According to G0W0@ωB97X-D3(BJ)//ωB97X-D3(BJ), gaseous Ru(CO)3(OH2) (name: aquatricarbonylruthenium) (remark: not checked against measurements) has a negative of the energy of occupied level 1 relative to vacuum, counted from the highest, degenerate levels grouped of 7.5 eV, a negative of the energy of occupied level 2 relative to vacuum, counted from the highest, degenerate levels grouped of 7.8 eV, a negative of the energy of occupied level 3 relative to vacuum, counted from the highest, degenerate levels grouped of 8.4 eV, a negative of the energy of occupied level 4 relative to vacuum, counted from the highest, degenerate levels grouped of 9.4 eV, a negative of the energy of occupied level 5 relative to vacuum, counted from the highest, degenerate levels grouped of 13.9 eV and a negative of the energy of occupied level 6 relative to vacuum, counted from the highest, degenerate levels grouped of 14.3 eV.
At the DD-PBE0 on HSE06 geometries level, a titanium substitutional on hafnium neighboring a barium substitutional on hafnium in baddeleyite-type HfO2 (charge -1, spin 1/2, about C1 symmetry, nucleus: Hf with 7 O at 1.98 to 2.31 Å, 2.23 Å from the atom with the most spin) (remark: this charge is never the stable one; the isotropic part lacks core polarization) shows an isotropic hyperfine coupling constant of ¹⁷⁷Hf of -17.3 MHz and a ¹⁷⁷Hf dipolar HFC A_dip (A∥ = A_iso + 2A_dip) of 0.56 MHz.
According to DFT-r2SCAN, Si-terminated CoSi2(111)/Ta-terminated TaN(0001) (WC type) coincidence interface with Mo on the Co site (one solute atom per 0.86 nm², matched at 7:12 surface cells, rotated by 10.9°, TaN strained by -2.2% and -2.2%) (remark: not checked against measurements; an idealized interface, with no sites tried inside the TaN; the conductor would break within itself first) has a free-surface segregation energy from its most stable form, off the lattice sites beside an empty Co site, in bulk CoSi2 (negative if bound) (solute on the CoSi2 fracture surface) of -0.77 eV.
At the DD-RSH-CAM level, chlorine at an interstitial site in β-Ga2O3 (C2/m) shows a Cl–O nearest-neighbour bond length for charge +3 of 1.50 angstrom.
At the optB88-vdW//rev-vdW-DF2 level, CH3CH(CH3)NCH2 adsorbed on Al-terminated NiAl(100) (remark: the same calculation in rev-vdW-DF2 missed its lab check on binding energies) shows a free energy of adsorption with harmonic vibrational contributions at 200 °C and 10 Pa of -1.46 eV, a free energy of adsorption with harmonic vibrational contributions at 300 °C and 10 Pa of -1.18 eV and a free energy of adsorption with harmonic vibrational contributions at 400 °C and 10 Pa of -0.90 eV.
At the HSE06 on r2SCAN geometries level, Al_Si at the Si core of the Frank partial bounding an intrinsic stacking fault in SiC (P6_3mc) (4H polytype, Burgers vector 1/4[0001], line along ⟨11-20⟩, fault plane (0001), lowest core structure found, one defect per 12.3 Å of line) (remark: the same calculation in r2SCAN missed its lab check in Si; the clean core has a lower form, which was corrected for) shows a defect–dislocation binding energy at midgap EF, q = 0 at the core and q = -1 in the bulk, positive for attraction of 0.79 eV and a segregation energy to the dislocation for charge state -1, sign chosen so that positive means attraction of 0.68 eV.
At the LAK on r2SCAN geometries level, a Zn atom (bonded to 4 O; 2.45 Å from the defect) at interstitial H (charge +1; as a hydroxyl; nearest metals In at 2.4 Å, Zn at 2.4 Å, Zn at 2.5 Å, Zn at 2.6 Å and Zn at 2.7 Å) in amorphous oxide with a metal composition of In:Ga:Zn = 2:1:3 (remark: such values missed their lab check; a learned potential made the glass; the sign means little, as η is near 1) shows a QCC C_Q for Zn-67 of 15.3 MHz.
At the optB86b-vdW on r2SCAN geometries level, a lithium substitutional on silicon in RhSi (Pnma) (remark: not checked against measurements) shows a heat of solution of lithium (references: bulk Li and bulk Si) of 1.58 eV.
At the PBEsol on rescaled r2SCAN geometries level, an isolated [10-10] wire in vacuum, 1.02 nm in diameter, of Ti (P6_3/mmc) (24 atoms per repeat) shows a DOS at EF of 1.35 states/(eV atom).
At the RPBE level, N2H4 on the Ti-ended clean TiN(111) slab (coverage 1.08 per nm², intact) (remark: the same calculation in r2SCAN+rVV10 missed its lab check; the slab's magnetism is unchecked; at best metastable, as a reacted form is lower in r2SCAN+rVV10) shows an adsorption energy (negative if bound) of -1.02 eV.
According to r2SCAN+rVV10 on r2SCAN geometries, tin interstitial in amorphous InGaZnO4 (charge +4, mean over cells) (remark: not checked against measurements; a learned potential made the glass; a lower path may be missing) has a diffusion barrier for 10 Å of travel starting at the global-minimum site of 3.23 eV.
At the DFT-r2SCAN level, an O atom (bonded to 3 In and 1 Ga; 2.90 Å from the defect) at interstitial H (charge -1; as a hydroxyl; nearest metals Ga at 2.3 Å, Ga at 2.4 Å, In at 2.8 Å, In at 3.0 Å and In at 3.1 Å) in amorphous In-Ga-O with In:Ga = 3:1 (remark: such values missed their lab check; a learned potential made the glass; it may ionize in a larger cell; metals trap two of the electrons, and in HSE06 such forms are almost never as stable as charge +1) shows a ¹⁷O quadrupole coupling constant (C_Q) of 2.38 MHz and an electric field gradient asymmetry parameter of 0.45.
At the DFT-r2SCAN level, an O atom (bonded to 1 In, 1 Ga and 2 Zn; 2.81 Å from the defect) at an O vacancy holding one H (charge +1; as H on metal; the missing O was bonded to 2 Ga and 1 Zn; nearest metals Ga at 1.8 Å, Ga at 1.9 Å, Zn at 2.2 Å, Ga at 2.9 Å and Zn at 3.4 Å) in amorphous In-Ga-Zn oxide (In:Ga:Zn = 1:3:2) (remark: not checked against measurements; a learned potential made the glass; without the cell's charged background, about 0.2 eV higher per unit of positive charge; with the core hole its sign may differ) shows a ΔEB(O 1s, initial state) with respect to the pristine-film O average of 0.38 eV and a defect-induced initial-state shift in the O 1s binding energy of the same atom of 0.26 eV.
At the DFT-r2SCAN level, cleavage fracture on a (100) plane decorated with Ti_Mo substitutional defects in Mo (Im-3m) (2.52 Ti per nm² or 1 per 4 primitive cells of the plane, neutral cell, cut between atomic planes 1.58 Å apart) (remark: not checked against measurements; r2SCAN probably overstates the clean faces' magnetism) shows a W_sep(with Ti) − W_sep(pure) per Ti atom for rigid cleavage of -0.42 eV, a σ_max of the rigid traction–separation curve of 42.9 GPa and a change in peak cohesive stress (σ_max − σ_max,pure)/σ_max,pure of 0.1 %.
At the ωB97M-V/SMD//B3LYP-D4 level, the aqueous cleavage of the Si-N bond of SiF3-NHSiH3 (a cluster model of silicon nitride) by acid hydrolysis with H3O⁺ (6 further explicit waters, etchant at 1 mol/L, associative path) (remark: this method missed its lab check; the change with temperature is unreliable; ωB97M-V's Si-N barriers are far below those from measured etch rates) shows an activation free energy at 80 °C (largest rise from the reactants or any earlier minimum) of 46.1 kJ mol⁻¹, a log10(k_Eyring/s⁻¹) per bond at 80 °C with 1 mol/L etchant of 6.1, an activation free energy at 160 °C (largest rise from the reactants or any earlier minimum) of 61.4 kJ mol⁻¹ and a log10(k_Eyring/s⁻¹) per bond at 160 °C with 1 mol/L etchant of 5.6.
According to DFT-r2SCAN, a periodically ordered alloy containing 1 Cu_Ru per 16 Ru lattice sites in Ru (P6_3/mmc) (neutral Ru15Cu cell of symmetry P-6m2, in tension along [0001], other stresses relaxed) (remark: run without spin, though a magnetic state lies lower at the highest stress) has a transverse strain along [2-1-10] at 12.5% tensile strain of -2.4 %, a transverse strain along [2-1-10] at 15% tensile strain of -2.9 % and a transverse strain along [2-1-10] at 17.5% tensile strain of -3.3 %.